DFT results

compound, symmetry, theory, DOS within ~0.2 eV of EF [states/eV per atom], degree of spin polarisation around EF [%], maximum local spin moment [Bohr magnetons]
V4CrCo3, P4/mmm, DFT (PBEsol), 0.990, 51.90, 1.202